{"compound": "VW2MnB4", "space_group": "Pmm2, No. 25", "method": "r2SCAN", "unscreened plasma energy of the conduction electrons [eV]": 4.32, "minimum unscreened plasma energy over polarizations [eV]": 3.85, "percentage of solar radiation absorbed by an opaque slab [%]": 41, "daylight transmittance of a 10 nm film [%]": 21, "energy width ΔE of the hyperbolic window [eV]": 0.00, "average interband ε₂ between 800 and 2500 nm": 40}
{"compound": "LaRhPdSbAs", "space_group": "P4/nmm, No. 129", "method": "r2SCAN", "unscreened plasma energy of the conduction electrons [eV]": 4.27, "minimum unscreened plasma energy over polarizations [eV]": 3.62, "lowest plasmon excitation energy [eV]": 14.36, "percentage of solar radiation absorbed by an opaque slab [%]": 48, "daylight transmittance of a 10 nm film [%]": 37, "energy width ΔE of the hyperbolic window [eV]": 0.00}
{"compound": "cubic Laves phase CeAl2", "method": "r2SCAN", "unscreened plasma energy of the conduction electrons [eV]": 3.41, "minimum unscreened plasma energy over polarizations [eV]": 3.36, "lowest plasmon excitation energy [eV]": 13.65, "percentage of solar radiation absorbed by an opaque slab [%]": 38, "daylight transmittance of a 10 nm film [%]": 19, "average interband ε₂ between 800 and 2500 nm": 52}
{"compound": "Mg3ZrPd12", "space_group": "P4/mmm, No. 123", "method": "r2SCAN", "unscreened plasma energy of the conduction electrons [eV]": 4.17, "minimum unscreened plasma energy over polarizations [eV]": 3.35, "percentage of solar radiation absorbed by an opaque slab [%]": 38, "daylight transmittance of a 10 nm film [%]": 18, "energy width ΔE of the hyperbolic window [eV]": 0.00, "average interband ε₂ between 800 and 2500 nm": 34}
{"compound": "MoAuAl2", "space_group": "P4/mmm, No. 123", "method": "r2SCAN", "unscreened plasma energy of the conduction electrons [eV]": 4.41, "minimum unscreened plasma energy over polarizations [eV]": 4.33, "lowest plasmon excitation energy [eV]": 18.95, "percentage of solar radiation absorbed by an opaque slab [%]": 52, "daylight transmittance of a 10 nm film [%]": 27, "energy width ΔE of the hyperbolic window [eV]": 0.00}
{"compound": "PdCuAu5", "space_group": "Cmmm, No. 65", "method": "r2SCAN", "unscreened plasma energy of the conduction electrons [eV]": 6.71, "minimum unscreened plasma energy over polarizations [eV]": 6.26, "LSPR quality factor −ε′/ε″ (λ = 633 nm)": 0.65, "percentage of solar radiation absorbed by an opaque slab [%]": 30, "daylight transmittance of a 10 nm film [%]": 34, "energy width ΔE of the hyperbolic window [eV]": 0.00}
{"compound": "Sr2Pd6AlSi", "space_group": "C2/m", "method": "r2SCAN", "unscreened plasma energy of the conduction electrons [eV]": 3.37, "minimum unscreened plasma energy over polarizations [eV]": 3.02, "percentage of solar radiation absorbed by an opaque slab [%]": 45, "daylight transmittance of a 10 nm film [%]": 28, "energy width ΔE of the hyperbolic window [eV]": 0.00, "average interband ε₂ between 800 and 2500 nm": 25}
{"compound": "Ni2AsP", "space_group": "P21/c", "method": "r2SCAN", "unscreened plasma energy of the conduction electrons [eV]": 2.75, "minimum unscreened plasma energy over polarizations [eV]": 2.52, "lowest plasmon excitation energy [eV]": 20.74, "LSPR quality factor −ε′/ε″ (λ = 633 nm)": 0.01, "percentage of solar radiation absorbed by an opaque slab [%]": 42, "daylight transmittance of a 10 nm film [%]": 22}
{"compound": "K3LuB24", "space_group": "Amm2, No. 38", "method": "r2SCAN", "unscreened plasma energy of the conduction electrons [eV]": 2.92, "minimum unscreened plasma energy over polarizations [eV]": 1.41, "lowest plasmon excitation energy [eV]": 1.40, "transparency window width above the plasmon energy [eV]": 0.00, "percentage of solar radiation absorbed by an opaque slab [%]": 66, "daylight transmittance of a 10 nm film [%]": 76}
{"compound": "Sr2Pt4Si3Sb", "space_group": "P-4m2, No. 115", "method": "r2SCAN", "unscreened plasma energy of the conduction electrons [eV]": 4.67, "minimum unscreened plasma energy over polarizations [eV]": 2.32, "lowest plasmon excitation energy [eV]": 15.50, "LSPR quality factor −ε′/ε″ (λ = 633 nm)": 0.59, "percentage of solar radiation absorbed by an opaque slab [%]": 37, "daylight transmittance of a 10 nm film [%]": 32}
{"compound": "Na3Sr(O2)4", "space_group": "Fmmm, No. 69", "method": "r2SCAN", "unscreened plasma energy of the conduction electrons [eV]": 1.64, "minimum unscreened plasma energy over polarizations [eV]": 1.04, "lowest plasmon excitation energy [eV]": 1.60, "transparency window width above the plasmon energy [eV]": 3.25, "percentage of solar radiation absorbed by an opaque slab [%]": 63, "daylight transmittance of a 10 nm film [%]": 100}
{"compound": "In3Ga", "space_group": "Fm-3m", "method": "r2SCAN", "unscreened plasma energy of the conduction electrons [eV]": 9.83, "lowest plasmon excitation energy [eV]": 11.45, "LSPR quality factor −ε′/ε″ (λ = 633 nm)": 3.7, "percentage of solar radiation absorbed by an opaque slab [%]": 8, "daylight transmittance of a 10 nm film [%]": 13, "average interband ε₂ between 800 and 2500 nm": 55}
{"compound": "Sc3SbTe2", "space_group": "Immm, No. 71", "method": "r²SCAN+rVV10", "unscreened plasma energy of the conduction electrons [eV]": 4.25, "minimum unscreened plasma energy over polarizations [eV]": 3.78, "lowest plasmon excitation energy [eV]": 16.41, "percentage of solar radiation absorbed by an opaque slab [%]": 59, "daylight transmittance of a 10 nm film [%]": 51, "energy width ΔE of the hyperbolic window [eV]": 0.00}
{"compound": "YNbB4", "space_group": "Immm", "method": "r2SCAN", "unscreened plasma energy of the conduction electrons [eV]": 4.07, "lowest plasmon excitation energy [eV]": 20.13, "percentage of solar radiation absorbed by an opaque slab [%]": 45, "daylight transmittance of a 10 nm film [%]": 26, "energy width ΔE of the hyperbolic window [eV]": 0.00, "average interband ε₂ between 800 and 2500 nm": 35}
{"compound": "Mg2NiP", "space_group": "Amm2, No. 38", "method": "r2SCAN", "unscreened plasma energy of the conduction electrons [eV]": 4.80, "minimum unscreened plasma energy over polarizations [eV]": 3.31, "lowest plasmon excitation energy [eV]": 16.44, "LSPR quality factor −ε′/ε″ (λ = 633 nm)": 0.40, "percentage of solar radiation absorbed by an opaque slab [%]": 43, "daylight transmittance of a 10 nm film [%]": 39}
{"compound": "LaAu2Zn3", "space_group": "P6/mmm, No. 191", "method": "r2SCAN", "unscreened plasma energy of the conduction electrons [eV]": 5.40, "minimum unscreened plasma energy over polarizations [eV]": 5.04, "lowest plasmon excitation energy [eV]": 8.47, "LSPR quality factor −ε′/ε″ (λ = 633 nm)": 0.76, "percentage of solar radiation absorbed by an opaque slab [%]": 33, "daylight transmittance of a 10 nm film [%]": 31}